{"compound": "the gas-phase dissociative ionization e⁻ + Ti(OMe)3(SMe) → Ti(OMe)3 + SMe⁺ + 2 e⁻", "method": "r²SCAN-D4//ωB97X-D3(BJ)", "remark": "not checked against measurements", "thermochemical threshold Eth(0 K) [eV]": 12.13}
{"compound": "β-Ga2O3", "space_group": "C2/m, No. 12", "system": "Be_Ga center, 4i Wyckoff site, 4 O neighbours, mean distance 1.85 Å, chemical potentials set to the elemental phases", "method": "hybrid DFT (HSE06)", "remark": "not checked against measurements", "defect formation energy at mid-gap [eV]": 0.20, "stable charge state q at midgap EF [e]": -1, "formation energy at the VBM for charge state +3 [eV]": -0.40, "formation energy at the VBM for charge state +2 [eV]": -0.23, "formation energy at the VBM for charge state +1 [eV]": 0.11, "formation energy at the VBM for charge state 0 [eV]": 1.08}
{"compound": "a-InGaZnO (In:Ga:Zn = 1:4:1)", "system": "Ga atom (with a share of the trapped electrons; neighbours O at 1.96, 1.96 and 1.96 Å; nearest metal In at 2.67 Å; 1.53 Å from the defect) at an O vacancy holding one H (charge -1; as H on metal; the missing O was bonded to 1 In and 2 Ga; nearest metals Ga at 1.5 Å, In at 1.6 Å, Ga at 2.3 Å, Ga at 3.3 Å and Zn at 3.6 Å)", "method": "LAK on r²SCAN geometries", "remark": "such values missed their lab check; a learned potential made the glass; metals trap two of the electrons, and in HSE06 such forms are almost never as stable as charge +1", "⁷¹Ga quadrupolar coupling constant C_Q [MHz]": -18.6, "electric-field-gradient (EFG) asymmetry η": 0.28}
{"compound": "bare Pt(111)", "system": "O atom (in CO; bonded to C) of the adsorbed product of the step Ru(dmbd)(CO)3 → Ru(dmbd)(CO)2* + CO* (dmbd = 2,3-dimethylbutadiene), coverage 0.94 per nm²", "method": "RPBE ΔSCF on r²SCAN+rVV10 geometries", "remark": "its lab check passed, but had no case like this; the program warned about the relaxation's electronic state; the product may have lower forms", "BE(O 1s) relative to the Fermi edge with single-line experimental calibration [eV]": 530.42}